Computed values

When lanthanum disilicide (P6/mmm, #191) is calculated with DFT-PBEsol, the calculated density is 5.159 g/cm³, the average nearest-neighbor distance is 2.647 angstrom, the lattice parameter a is 4.106 angstrom, the lattice constant c is 4.301 angstrom and the mean distance d_avg of the 3 nearest atoms from the Si site is 2.370 angstrom. In the lab, LaSi2 (tetragonal, ThSi2 type, I41/amd) shows a density of 5 g/cm³.

When GdCrGe3 (P63/mmc, #194) is calculated with DFT-PBEsol, the calculated density is 8.085 g/cm³, the average nearest-neighbor distance is 2.559 angstrom, the lattice parameter a is 6.019 angstrom, the lattice constant c is 5.592 angstrom and the mean distance d_avg of the 12 nearest atoms from the Gd site is 3.091 angstrom.

When rock-salt PbTe (Fm-3m) is calculated with DFT (r2SCAN), the calculated density is 8.015 g/cm³, the average nearest-neighbor distance is 3.261 angstrom, the lattice parameter a is 6.522 angstrom and the mean distance d_avg of the 6 nearest atoms from the Te site is 3.261 angstrom. Measurements on it find a density of 8.2459 g/cm³ (cubic) and a = 6.461 Å (single crystal, undoped).

We ran DFT-PBEsol on Pb2TeS (Ima2) and found that its calculated density is 8.233 g/cm³, its average nearest-neighbor distance is 2.969 angstrom, its lattice parameter a is 7.545 angstrom, its b-axis lattice constant is 7.545 angstrom, its lattice constant c is 8.136 angstrom and its mean distance d_avg of the 2 nearest atoms from the Pb site is 2.859 angstrom.

We ran PBE+D3(BJ) on Mo2SSe3 (P-6m2, #187) and found that its calculated density is 6.679 g/cm³, its average nearest-neighbor distance is 2.486 angstrom, its lattice parameter a is 3.244 angstrom and its lattice constant c is 25.15 angstrom.

When YAlGa2N4 (R3m) is calculated with DFT-PBEsol, the calculated density is 6.244 g/cm³, the average nearest-neighbor distance is 2.146 angstrom, the lattice parameter a is 3.095 angstrom, the lattice constant c is 29.94 angstrom and the mean distance d_avg of the 6 nearest atoms from the Al site is 2.109 angstrom.

We ran DFT (r2SCAN) on VMoAs2 (P3m1, #156) and found that its calculated density is 7.880 g/cm³, its average nearest-neighbor distance is 2.508 angstrom, its lattice parameter a is 3.309 angstrom, its lattice constant c is 13.19 angstrom and its mean distance d_avg of the 6 nearest atoms from the As site is 2.524 angstrom.

We ran DFT-PBE on NaCuGaS3 (Imm2, #44) and found that its calculated density is 3.731 g/cm³, its average nearest-neighbor distance is 2.379 angstrom, its lattice parameter a is 3.539 angstrom, its b-axis lattice constant is 4.548 angstrom, its lattice constant c is 13.96 angstrom and its mean distance d_avg of the 7 nearest atoms from the Ga site is 2.718 angstrom.

We ran DFT-PBE on In2GaP3 (P3m1, #156) and found that its calculated density is 4.419 g/cm³, its average nearest-neighbor distance is 2.479 angstrom, its lattice parameter a is 4.109 angstrom, its lattice constant c is 10.08 angstrom and its mean distance d_avg of the 4 nearest atoms from the P site is 2.519 angstrom.

We ran DFT-PBEsol on Hg6S4SeTe (P3m1) and found that its calculated density is 7.747 g/cm³, its average nearest-neighbor distance is 2.577 angstrom, its lattice parameter a is 4.258 angstrom, its lattice constant c is 21.00 angstrom and its mean distance d_avg of the 4 nearest atoms from the Hg site is 2.618 angstrom.

When hcp Ni (P63/mmc) is calculated with DFT-PBE, the calculated density is 8.930 g/cm³, the average nearest-neighbor distance is 2.485 angstrom, the lattice parameter a is 2.485 angstrom, the lattice constant c is 4.081 angstrom and the d_min(Ni–any atom) is 2.485 angstrom. In the lab, Ni (P63/mmc) shows a = 2.495, c = 4.088 Å (α, hcp, 298 K). In the lab, Ni (cubic, Fm-3m) shows a density of 8.9 g/cm³ (293 K).

When Li2Cd2NAs (R3m, #160) is calculated with DFT-PBEsol, the calculated density is 5.579 g/cm³, the average nearest-neighbor distance is 2.336 angstrom, the lattice parameter a is 4.134 angstrom, the lattice constant c is 19.77 angstrom and the mean distance d_avg of the 8 nearest atoms from the As site is 2.640 angstrom.